Calculated properties

[HSE] O vacancy with added H near the amorphous HfO2/amorphous In2O3 interface, distance from interface 1 into the amorphous HfO2: 0.0 Å (remark: one site in one model; the passivant doesn't stay bonded at the defect; its depth differs with its charge): total spin magnetisation in charge state +3 = 0.00 μ_B, shortest interatomic distance from the H atom to a bonded neighbour, O, charge state +3 = 0.988 Å, IAO atomic charge of H for the defect in charge state +3 = 0.38 e
[HSE] V_O near the a-Al2O3/a-InGaZnO4 interface, a-InGaZnO4 side, 5.1 Å from interface 2, local coordination 2 In + 2 Zn (remark: one site in one model): total spin magnetisation in charge state +1 = 1 μ_B, shortest Zn-In distance across the vacancy in charge state +1 = 2.89 Å, Hirshfeld spin moment of the In atom carrying the most spin, charge state +1 = 0.18 μ_B
[HSE] interstitial H near the interface of amorphous HfO2 on amorphous InGa3Zn2O8, 1.2 Å into the amorphous InGa3Zn2O8 from interface 2, bonded to 1 O at charge +1, bonded to 2 Zn at charge -1 (remark: one site in one model): total spin magnetisation in charge state +1 = 0.00 μ_B, shortest interatomic distance from the H atom to a bonded neighbour, O, charge state +1 = 0.967 Å, IAO atomic charge of H for the defect in charge state +1 = 0.36 e
[HSE] adatom of H on free-standing monolayer MoS2 (2H) under 2% biaxial tension (remark: such sites, shapes and spins missed their lab check): total magnetic moment (spin only) in charge state +1 = 0.0 μ_B, nearest-neighbor H–S distance in charge state +1 = 1.35 Å, H height above the top atomic layer in charge state +1 = 1.25 Å, Bader charge of the H atom in charge state +1 = 0.10 e, total magnetic moment (spin only) in charge state 0 = 1 μ_B, nearest-neighbor H–S distance in charge state 0 = 1.37 Å
[HSE] Sn on Ga's site with added F near the interface of amorphous SiO2 on amorphous InGaZnO4 (model 2), 6.3 Å into the amorphous InGaZnO4 from interface 1 (remark: one site in one model): total spin magnetisation in charge state 0 = 0.00 μ_B
[HSE] a C vacancy near the interface of SiO2 on the polar faces of 4H-SiC, 3.1 Å into the 4H-SiC from interface 2, the C face, (000-1), of 4H-SiC against SiO2, at a site bonded to 4 Si (remark: one site in one model; the carrier is trapped on other atoms nearby): total spin magnetisation in charge state 0 = 0.00 μ_B, minimum Si–Si distance across the vacancy (q = 0) = 2.98 Å
[HSE] Co on W's site beside an adatom of H in free-standing monolayer 2H-WS2 (remark: such sites, shapes and spins missed their lab check): total magnetic moment (spin only) in charge state +1 = 1 μ_B, nearest-neighbor Co–S distance in charge state +1 = 2.18 Å, Bader charge of the Co atom in charge state +1 = 0.55 e, nearest-neighbor H–S distance in charge state +1 = 1.35 Å, H height above the top atomic layer in charge state +1 = 1.15 Å, Bader charge of the H atom in charge state +1 = 0.03 e
[HSE] interstitial O near the interface of amorphous HfO2 on amorphous InGaZnO4, 0.5 Å into the amorphous HfO2 from interface 1, bonded to 1 Hf + 1 O + 1 Zn at charge 0, bonded to 1 Hf + 1 In + 1 Zn at charge -2 (remark: one site in one model; its depth differs with its charge): total spin magnetisation in charge state -1 = 1 μ_B, shortest interatomic distance from the O atom to a bonded neighbour, Zn, charge state -1 = 2.064 Å, IAO atomic charge of O for the defect in charge state -1 = -0.64 e, Hirshfeld spin moment of the O atom carrying the most spin, charge state -1 = 0.77 μ_B
[HSE] vacant Si site near the boundary between Si3N4 and a Si(001) substrate, Δz = 1.1 Å into Si from interface 2, bonded to 2 N, 2 Si (remark: one site in one model): total spin magnetisation in charge state -1 = 1 μ_B, shortest N-Si distance across the vacancy in charge state -1 = 1.76 Å, Hirshfeld spin moment of the Si atom carrying the most spin, charge state -1 = 0.42 μ_B
[HSE] extra H atom at an interstitial site near the amorphous Al2O3/amorphous InGaZn4O7 interface, distance to interface 1 = 4.5 Å, in a-Al2O3, CN(O) = 1 at q = +1, CN(Al) = 2 at q = -1 (remark: one site in one model): total spin magnetisation in charge state -1 = 0.00 μ_B, shortest interatomic distance from the H atom to a bonded neighbour, Al, charge state -1 = 1.695 Å, IAO atomic charge of H for the defect in charge state -1 = -0.28 e
[r2SCAN+rVV10] one nitrogen atom on defect-free free-standing hexagonal bilayer SiO2, at its deepest site (remark: a lower state that displaces an atom of the sheet isn't counted): net magnetic moment = 3 μ_B
[HSE] a Si vacancy with added 2 H near the interface of SiO2 on Si(001) (model 3), 3.4 Å into the Si from interface 1 (remark: one site in one model): total spin magnetisation in charge state -2 = 0.00 μ_B
[HSE] interstitial S inside the layer in free-standing monolayer 1T-PtS2 (remark: the same atoms are lower as another defect; may be a broken-symmetry spin state; such sites, shapes and spins missed their lab check): total magnetic moment (spin only) in charge state +1 = 1 μ_B
[HSE] O-vacancy defect near the interface between HfO2 and Si(001), 6.5 Å into the amorphous HfO2 film, measured from interface 1 (top (001) surface of Si in contact with HfO2), site with 3-fold coordination to Hf (remark: one site in one model): total spin magnetisation in charge state 0 = 0.00 μ_B, minimum Hf–Hf distance across the vacancy (q = 0) = 3.18 Å
[RPBE-D3(0) on r2SCAN+rVV10 geometries] single H2O molecule on freestanding graphene with a pore formed by removing one six-carbon ring and substituting N for the 6 edge atoms, dissociated and chemisorbed (remark: one such state, which may not be the lowest; the spin state depends on the k-mesh): net magnetic moment = 0.00 μ_B
[HSE] free-standing monolayer 2H-MoTe2 with V replacing Mo beside a missing Te atom (remark: the spin is unsure; may be a broken-symmetry spin state; such sites, shapes and spins missed their lab check): total magnetic moment (spin only) in charge state +1 = 2 μ_B, total magnetic moment (spin only) in charge state -2 = 3 μ_B
[HSE] O-vacancy defect near the interface between GeO2 and Ge(001), at a depth of 0.1 Å in amorphous GeO2 from interface 2, 2-fold coordinated by Ge (remark: one site in one model): total spin magnetisation in charge state 0 = 0.00 μ_B, minimum Ge–Ge distance across the vacancy (q = 0) = 2.47 Å
[HSE] vacant N site near the interface of SiO2 on Si3N4, at a depth of 6.2 Å in amorphous Si3N4 from interface 2, 3-fold coordinated by Si (remark: one site in one model): total spin magnetisation in charge state -4 = 1 μ_B, minimum Si–Si distance across the vacancy (q = -4) = 2.44 Å, Hirshfeld spin moment of the Si atom carrying the most spin, charge state -4 = 0.43 μ_B
[HSE] hydrogen-decorated oxygen vacancy close to the a-Al2O3/bixbyite-In2O3(001) interface, distance from interface 1 into the amorphous Al2O3: 5.2 Å (remark: one site in one model): total spin magnetisation in charge state +1 = 0.00 μ_B, shortest interatomic distance from the H atom to a bonded neighbour, Al, charge state +1 = 1.581 Å, IAO atomic charge of H for the defect in charge state +1 = -0.28 e
[HSE] undercoordinated Ge site (one dangling bond, three bonds to Ge) occupied by N instead of Ge near the interface between a film of Al2O3 and its Ge(001) substrate, interface 2 (lower Ge(001) face in contact with Al2O3), 0.5 Å into the Ge (remark: one site in one model): total spin magnetisation in charge state -1 = 1 μ_B, shortest interatomic distance from the N atom to a bonded neighbour, Ge, charge state -1 = 1.908 Å, IAO atomic charge of N for the defect in charge state -1 = -0.84 e, Hirshfeld spin moment of the Ge atom carrying the most spin, charge state -1 = 0.09 μ_B
[HSE] N-vacancy defect near the interface between Si2N2O and Si(001), depth 0.4 Å in Si (interface 2), site coordinated by 3 Si (remark: one site in one model): total spin magnetisation in charge state +3 = 0.00 μ_B, minimum Si–Si distance across the vacancy (q = +3) = 2.43 Å, Hirshfeld spin moment of the Si atom carrying the most spin, charge state +3 = 0.24 μ_B
[HSE] an As dangling bond (backed by one Al, one Ga and one In) with added F near the interface of Al2O3 on As-terminated In0.5Ga0.5As(001), 0.8 Å into the In0.5Ga0.5As from interface 2, the lower As-terminated (001) face of In0.5Ga0.5As against Al2O3 (remark: one site in one model; the passivant doesn't stay bonded at the defect; the defect moves or rebonds away from this site): total spin magnetisation in charge state -2 = 0.00 μ_B, shortest interatomic distance from the F atom to a bonded neighbour, Al, charge state -2 = 1.775 Å, IAO atomic charge of F for the defect in charge state -2 = -0.55 e
[HSE] V_O + 2 H near the m-HfO2(001)/a-SiO2 interface, at a depth of 1.5 Å in monoclinic HfO2 from interface 1 (remark: one site in one model; the passivant doesn't stay bonded at the defect; its depth differs with its charge): total spin magnetisation in charge state +3 = 1 μ_B, Hirshfeld spin moment of the Hf atom carrying the most spin, charge state +3 = 0.34 μ_B
[HSE] H interstitial at SiO2/polar Al0.25Ga0.75N interfaces, 4.8 Å into the Al0.25Ga0.75N from interface 2, the N face, (000-1), of Al0.25Ga0.75N against SiO2, bonded to 1 N at charge +1, bonded to 2 Al + 1 Ga at charge -1 (remark: one site in one model): total spin magnetisation in charge state -1 = 0.00 μ_B, shortest interatomic distance from the H atom to a bonded neighbour, Al, charge state -1 = 1.731 Å, IAO atomic charge of H for the defect in charge state -1 = -0.29 e